{"formula": "NH-decorated O vacancy near the interface of HfO2 on an Si(001) substrate", "case": "0.3 Å into the amorphous HfO2 from interface 1, the upper (001) face of Si against HfO2", "xc": "HSE06", "remark": "one site in one model; the passivant doesn't stay bonded at the defect; its rebonding leaves an atom further out short of a bond; this method missed its lab check", "one third of the trace of the 29Si hyperfine tensor A, atom with the most spin, charge state -1 [MHz]": -263.4}
{"formula": "regular Si-Si bond with an added O atom near the Si4O5N2/Si(001) interface", "case": "0.1 Å into the amorphous Si4O5N2 from interface 2", "xc": "HSE06", "remark": "one site in one model; this method missed its lab check", "one third of the trace of the 29Si hyperfine tensor A, atom with the most spin, charge state +1 [MHz]": -315.5}